Computed values

monoclinic ordered Ba0.5Sr0.5PdTe in Pc, monoclinic by mBJ -> mean electron mass 0.24 m_e
wurtzite CdS, Zr-on-Cd substitution (ZrCd), 1 in every 18 substituted by AM05 (remark: doubtful: the moment doesn't fit the electron count, so bands are partly filled on this k-mesh) -> net spin moment of the cell 1.747 μB, largest spin moment on one atom 0.854 μB
Co2HfGe2 in Fmmm by r2SCAN -> volume 14.2 Å³/atom
LaRuSn in C2/m by vdW-DF3-opt2 -> density of states within about 0.4 eV of the Fermi level 0.524 states/eV per atom
orthorhombic Sc3ZnN (110) in Cmcm, orthorhombic, 6.3-Å-thick slab by HSE06 -> computed band gap 0.00 eV
La4Zn3Ga in R-3m by r2SCAN -> volume 26.5 Å³/atom
Cs2CuMnI5Cl in Fmm2 by r²SCAN+rVV10 (remark: doubtful) -> net moment 0.40 μB/atom
monoclinic ordered Mg0.625Zn0.375O in P2/m, monoclinic, Sb-on-Mg substitution (SbMg) (site 2 of 3), 1 in every 10 substituted by r2SCAN -> lattice constant a 5.315 Å, lattice constant b 3.000 Å, lattice constant c 10.13 Å, mean distance from the doped site to its 6 nearest neighbours 2.381 Å, change in volume per atom 6.194 %
tetragonal ScNi2Cu4 in I4/mmm, tetragonal by PET-OMat-S (machine-learned potential) -> lowest optical phonon at the zone centre (negative if imaginary) 101.7 cm⁻¹
CuZrF6 in C2/m by r²SCAN+rVV10 (remark: doubtful) -> hole mass (harmonic mean over directions) 2.360 m_e
tetragonal SrAgBi (001) in P4/nmm, tetragonal, 22.5-Å-thick slab by HSE03 -> computed band gap 0.00 eV
rhombohedral HgZn2S3 in R3m, rhombohedral, Mg-on-Zn substitution (MgZn) (site 1 of 2), 1 in every 8 substituted by r²SCAN+rVV10 -> substitution energy -1.35 eV
monoclinic In3Se2S2 in C2/m, monoclinic by r²SCAN+rVV10 -> energy of formation -0.72 eV/atom
orthorhombic KTlCdSnTe4 (010) in I222, orthorhombic, 16.8-Å-thick slab by vdW-DF3-opt2 -> electron affinity 4.45 eV
NaUO3 in Pnma, N substituting for O (4-fold site), 1 in 24 by HSE06 -> computed gap between filled and empty levels 0.225 eV, net spin moment of the cell 7 μB, largest spin moment on one atom 0.870 μB
BaMoFeP2 in I-4m2, (100) surface, 3.9 Å film by PBEsol+DMFT -> largest lasting moment of a d shell in the paramagnet 1.990 μB, largest instantaneous moment of a d shell 2.344 μB